Simulation summary

With r2SCAN meta-GGA, we obtain for NbPtAl (P6$_3$/mmc, #194) a volume of 15.8 Å³/atom.
With r2SCAN meta-GGA, we obtain for AgPaSiO$_5$ (C2/c, #15) a volume of 15.1 Å³/atom.
Calculations on AgFeF$_4$ (Cmcm, #63) with r2SCAN+U shifted to the HSE06 gap yield a refractive index at long wavelengths of 1.64, an electronic permittivity of 2.69, a refractive index at 589 nm of 1.68, a birefringence at long wavelengths of 0.061, a birefringence at 589 nm of 0.078 and a Abbe number of 22.
Calculations on ordered SrMg$_{0.5}$Zn$_{1.5}$Cu$_2$ (P$\bar{4}$m2, #115) with r2SCAN meta-GGA yield an energy of formation of -0.10 eV/atom.
With r2SCAN meta-GGA, we obtain for Sc$_2$Au$_3$Zn$_5$ (Cmc2$_1$, #36) a volume of 17.2 Å³/atom.
Calculations on LuRhIn5 (P4/mmm) with r2SCAN meta-GGA yield a nearest neighbours (Rh–In) of 2.74 Å, a nearest neighbours (In–In) of 2.97 Å and a nearest neighbours (Lu–In) of 3.18 Å.
Calculations on Na$_2$PbF$_4$ (Fd$\bar{3}$m, #227) with r2SCAN shifted to the HSE06 gap yield a refractive index at long wavelengths of 1.58, an electronic permittivity of 2.50, a refractive index at 589 nm of 1.61, a Abbe number of 29, an onset of direct absorption at 1 per μm of 5.48 eV and a theoretical onset above band gap of 0.02 eV.
Calculations on Ni3FeS4 (P-43m) with r2SCAN meta-GGA yield a net moment of 0.02 μB/atom.